Computed values

SnGeSTe(11$\bar{2}$0) slab in R3m, 4.2 Å thick by DFT (PBEsol) → surface formation energy 0.24 J/m^2
In$_2$GaAs$_2$Sb(11$\bar{2}$0) slab in P3m1, 4.3 Å thick by PET-OMat-S (machine-learned potential) → surface formation energy 0.30 J/m^2
LaYO$_3$(010) slab in P2$_1$/m, 3.7 Å thick by MACE-MPA-0 (machine-learned potential) → surface formation energy 0.95 J/m^2
Te$_8$Se(100) slab in C2, 7.4 Å thick by DFT-LDA (remark: doubtful: it includes the strain energy of another functional's geometry) → surface formation energy 0.28 J/m^2
In$_2$PSb(11$\bar{2}$0) slab in R$\bar{3}$m, 7.9 Å thick by DFT (PBEsol) → surface formation energy 0.59 J/m^2
GeSiO$_4$(110) slab in C222$_1$, 15.2 Å thick by DFT-LDA (remark: doubtful: it includes the strain energy of another functional's geometry) → surface formation energy 0.94 J/m^2
FePtSi$_2$(001) slab in P2$_1$, 9.3 Å thick by DFT (PBE) (remark: doubtful: it includes the strain energy of another functional's geometry) → surface formation energy 1.53 J/m^2
PtAl$_4$(110) slab in I4/m, 13.1 Å thick by PET-OMAD-S (machine-learned potential) → surface formation energy 0.83 J/m^2
AlN in Fm-3m, (110) surface, 15.7 Å film by DFT-LDA (remark: doubtful: it includes the strain energy of another functional's geometry) → surface formation energy 3.83 J/m^2
KNbS$_2$(11$\bar{2}$0) slab in P6$_3$/mmc, 3.4 Å thick by DFT (PBEsol) → surface formation energy 0.82 J/m^2
W$_3$Mo$_2$Si$_{10}$(100) slab in C2/m, 8.3 Å thick by DFT (PBE) (remark: doubtful: it includes the strain energy of another functional's geometry) → surface formation energy 2.41 J/m^2
Na$_3$Pb$_2$(110) slab in C2/m, 5.1 Å thick by DFT-LDA → surface formation energy 0.37 J/m^2
Ru in Fm-3m, (111) surface, 15.2 Å film by optB88-vdW (remark: doubtful: it includes the strain energy of another functional's geometry) → surface formation energy 2.65 J/m^2
GeSe2 in Pa-3, (110) surface, 9.6 Å film by DFT (r2SCAN) (remark: doubtful: it includes the strain energy of another functional's geometry) → surface formation energy 0.11 J/m^2
hexagonal LiZnSb(10$\bar{1}$0) slab in P6$_3$mc, 11.6 Å thick by DFT (PBE) → surface formation energy 0.70 J/m^2
Nb4As3P in Cm, (010) surface, 5.1 Å film by PET-OMAD-S (machine-learned potential) → surface formation energy 2.50 J/m^2
Pb$_4$S$_2$SeTe(11$\bar{2}$0) slab in R3m, 6.6 Å thick by PET-OMAD-S (machine-learned potential) → surface formation energy 0.53 J/m^2
α-cristobalite GeO$_2$(001) slab in P4$_1$2$_1$2, 11.0 Å thick by DFT (PBEsol) (remark: doubtful: it includes the strain energy of another functional's geometry) → surface formation energy 1.53 J/m^2
KNi$_2$Se$_2$(101) slab in I4/mmm, 11.1 Å thick by DFT-LDA (remark: doubtful: it includes the strain energy of another functional's geometry) → surface formation energy 0.56 J/m^2
α-Ti(0001) slab in P6$_3$/mmc, 13.9 Å thick by EAM (force field) → surface formation energy 1.28 J/m^2 [observed: Ti (P63/mmc): mean surface energy = 1.7 J/m²]
B1 PbSe(001) slab, 9.3 Å thick by SCAN (remark: doubtful: it includes the strain energy of another functional's geometry) → surface formation energy 0.30 J/m^2
Mo$_2$CoS$_4$(001) slab in C2/m, 16.1 Å thick by DFT (PBE) → surface formation energy 1.91 J/m^2
LiScS$_2$(11$\bar{2}$0) slab in R$\bar{3}$m, 3.7 Å thick by optB88-vdW (remark: doubtful: it includes the strain energy of another functional's geometry) → surface formation energy 0.86 J/m^2
CoPtGeSi in P21, (001) surface, 16.5 Å film by MACE-MPA-0 (machine-learned potential) → surface formation energy 0.98 J/m^2